Computed values

Task: estimate the r2SCAN result for Pb₂TiRuO₆ [P4/mmm].
Answer: electronic density of states near the Fermi level (within about 0.2 eV) 0.146 states/eV per atom and spin polarisation of the electronic states near the Fermi level -75.70 %